First-principles data

t-zirconia, Zr-site Ga / r2SCAN / r_min(Ga–O), charge state q = +1 1.86 angstrom / Δr(Ga) from the lattice site, q = +1 0.42 angstrom / r_min(Ga–O), charge state q = -1 1.91 angstrom / Δr(Ga) from the lattice site, q = -1 0.00 angstrom
2×1 reconstruction of the clean Ge(001) surface, reaction Ge2H6(g) → Ge2H5* + H* (dissociative adsorption) at the two atoms of one dimer (bare Ge and bare Ge), 2.56 nm² cell / r²SCAN+rVV10 / ΔZPE‡ (transition state minus adsorbed state) -0.07 eV / ΔZPE of the transition state relative to the separated reactants -0.06 eV / zero-point energy correction to the adsorption energy before reaction 0.00 eV / zero-point vibrational contribution to the energy of reaction, with the separated reactants as the zero of energy and the product as the final state 0.00 eV
clean (0001) surface of β-Si₃N₄, surface N atom (bonded to 2 Si, and to Al of the adsorbate; 0.4 Å below the adsorbate-free surface's top heavy atom; one of 3 alike) beside reacted AlMe3 (split into Al (on N) and 3 × CH3 (on Si)), coverage 0.67 per nm² / r²SCAN on r²SCAN+rVV10 geometries (remark: the surface is metastable, as it has a lower form; other products may be lower) / Bader atomic charge q(N) in the electronic ground state -2.30 e / net Bader charge of the core-ionized nitrogen atom, core-hole charge included -1.72 e
the reaction Ta(NH)Cl* → Ta(NH)* + Cl* on N-terminated ε-TaN(10-11) / RPBE//rev-vdW-DF2 (remark: this method puts whole depositions too far uphill) / ΔE of reaction with adsorbates at infinite separation 0.56 eV
YNi₂Ge₂ (space group I4/mmm, No. 139), averaged over orientations, single crystal with fully diffuse surfaces / r²SCAN + a Boltzmann size-effect model (remark: not checked against measurements; its bulk resistivity comes from a calculation that missed its lab check) / electrical resistivity at T = 295 K for a square cross-section interconnect line with 5 nm width 49.1 μΩ cm / electrical resistivity at T = 295 K for a square cross-section interconnect line with 10 nm width 36.7 μΩ cm / electrical resistivity at T = 295 K for a square cross-section interconnect line with 20 nm width 30.3 μΩ cm / electrical resistivity at T = 295 K for a square cross-section interconnect line with 50 nm width 26.6 μΩ cm
wurtzite aluminum nitride (space group P6₃mc, No. 186), Al vacancy defect paired with Al-site Y, net spin 2 μB at charge -1 and 1 μB at charge -2, in a metastable form at charge -1 / HSE06 (remark: such values missed their lab check) / full width at half maximum of the emission band at 0 K for electron capture at charge -1 0.51 eV / emission linewidth at 0 K for hole capture by the -2 charge state 0.42 eV
Al₂O₃(0001) (α phase, clean surface), I atom (bonded to Si, and to Al of the surface) of intact adsorbed SiH2I2, coverage 0.73 per nm² / r²SCAN ΔSCF on r²SCAN+rVV10 geometries (remark: its lab check passed, but had no case like this; at best metastable, as a reacted form is lower) / I 3d5/2 XPS binding energy referred to the vacuum level of the surface before adsorption and calibrated to a single measured peak 625.59 eV
Mo (space group Im-3m), step along [01-1] (that of faces tilted towards (111)) on the (211) surface, unreconstructed, one layer high, from the vicinal (433) surface with terraces 6.3 Å wide, for the Mo atom with 7 neighbours within 3.25 Å / PBEsol / outward displacement from the bulk position normal to the vicinal surface -0.27 angstrom / average bond length change relative to bulk -4.6 % / occupied d-band center relative to the Fermi level -2.08 eV
gaseous GaBr3(OMe2) / PBE0-D3(BJ) / electric dipole moment 5.42 D / energy of the highest occupied molecular orbital -8.01 eV / computed frontier orbital energy gap 6.68 eV / ZPVE 223.8 kJ/mol / entropy at 298 K and standard pressure 466 J/(mol K) / harmonic frequency of the strongest IR band 920 cm^-1
two-atom system of uncharged Mg and Ti in free space, lowest electronic state found, spin-unrestricted / scalar-relativistic ωB97M-V (remark: unlike r2SCAN's) / number of unpaired electrons (n_α − n_β) at r = 1.4 Å 0.00 / number of unpaired electrons (n_α − n_β) at r = 1.5 Å 0.00
substitutional F at a lattice site 2.3 Å below the stepped Ru(101̄5) surface / r²SCAN+rVV10 on rescaled rev-vdW-DF2 geometries (remark: the same calculation in rev-vdW-DF2 missed its lab check on pure metals; metastable, as the impurity lies over 1 eV lower away from the site) / reaction energy for substituting F for Ru, consuming HF(g) and yielding ½ H₂(g) and Ru(s) 3.82 eV / energy of segregation from the corresponding site 3.9 Å deep to this site (negative if favorable) -0.58 eV
copper (space group Fm3̄m, No. 225), free-standing 0.76 nm thick (110) film, 6 atomic layers, with 5.5 F atoms/nm² adsorbed in an ordered layer on the top face, 300 K, current along [1-10] / RPBE on rescaled r²SCAN geometries (remark: not checked against measurements) / ballistic conductance per unit width at E − E_F = -0.2 eV 7.62 G₀/nm / ballistic conductance per unit width at E − E_F = -0.1 eV 7.80 G₀/nm / ballistic conductance per unit width at E − E_F = +0.1 eV 8.93 G₀/nm / ballistic conductance per unit width at E − E_F = +0.2 eV 8.21 G₀/nm
the gas-phase dissociation ZnEt⁺ → Zn⁺ + C2H5 / ωB97M-V//ωB97X-D3(BJ) (remark: not checked against measurements) / 0 K dissociation energy 2.87 eV
LuAu₄ (space group I4/m, No. 87) / r2SCAN / lattice constant a 6.702 angstrom / c 4.127 angstrom
a-Si₂N₂O, reaction Si-O + H2O → Si-OH + H-O of one molecule with one Si-O bond, at one 1.63 Å bond picked for a low transition state, with the attacked Si bonded to 3 O and 1 N, and the leaving O to 2 Si at an angle of 120° to the bond / transition-state theory on r²SCAN+rVV10 (remark: not checked against measurements; a learned potential made the glass; may be several orders of magnitude too high; the attacked bond doesn't fully break; no tunnelling or back reaction) / log10 of the rate constant in s⁻¹ from the pre-reaction complex at 25 °C 5.4 / log10 of the reaction rate per bond in s⁻¹ at 25 °C, in equilibrium with the gas at 1 bar 5.4
In₄AsP₃ (space group P4̄3m, No. 215), Cl in an interstitial position, an ordered alloy / HSE06 (remark: a lower state may be missing; this method missed its lab check) / trap level E_t − E_v (+/-) 0.93 eV / trap depth E_c − E_t (+/-) 0.21 eV